1. Ga8Ni3CoCa4 (Cm): SevenNet-l3i5 (machine-learned potential) average volume per atom 18.3 Å³ per atom
2. Al6Si5 (R-3c): PET-OMat-S (machine-learned potential) average volume per atom 19.4 Å³ per atom
3. Li9NTe3 (Pm-3m): r2SCAN average volume per atom 17.2 Å³ per atom
4. Mo6TaNb2 (C2/m), under uniaxial strain of -1.5% in the [100] direction: r2SCAN average volume per atom 16.3 Å³ per atom
5. SrBa4Te5 (R-3m): r2SCAN average volume per atom 42.7 Å³ per atom
6. LiLuS2 (R-3m), -1.5% biaxial strain in the (0001) plane: PET-OMat-S (machine-learned potential) average volume per atom 19.1 Å³ per atom
7. HfNa2Cs2Se4 (C222): PBEsol average volume per atom 36.1 Å³ per atom
8. HfTi3C2N2 (R-3m): PBEsol average volume per atom 10.2 Å³ per atom
9. Bi2Ag2SeS5 (Cm), pressure: 3 GPa: PBEsol average volume per atom 23.0 Å³ per atom
10. ZnMgCu7Ca3 (R3m): PET-OMat-S (machine-learned potential) average volume per atom 17.3 Å³ per atom
11. CoRu5Sn6 (C2/m): r2SCAN average volume per atom 19.4 Å³ per atom
12. Sr3Ge2O7 (I4/mmm), under uniaxial strain of -3% in the [110] direction: MACE-MPA-0 (machine-learned potential) average volume per atom 12.4 Å³ per atom